Calculated properties

Compound	System	Method	Remark	Result
Cl substituting for Mo at the coincidence interface of tetragonal MoSi₂(110) with O-terminated α-quartz SiO₂(0001)	area per solute 1.59 nm², supercell with 9:7 surface cells, rotation angle 19°, in-plane strains in SiO₂ of 4.4% and 4%	r2SCAN	not checked against measurements; an idealized interface, with no sites tried inside the SiO2; the partner has distorted; a lower, rearranged form isn't counted; the conductor would break within itself first; the fracture surfaces are metastable; the bare oxygen-rich face may have a lower form	energy to move a solute from a substitutional site in bulk MoSi₂ to the MoSi₂ fracture surface (negative if bound) -8.69 eV
Al substituting for Si at the coincidence interface of tetragonal MoSi2(110) with Ru(0001)	one solute atom per 1.24 nm², matched at 7:19 surface cells, rotated by 4.2°, Ru strained by 1.6% and 1.3%	r2SCAN	not checked against measurements; an idealized interface, with no sites tried inside the Ru; the conductor would break within itself first	E_seg,FS referenced to a substitutional solute in bulk MoSi₂, solute on the Ru fracture surface, negative if attractive 0.42 eV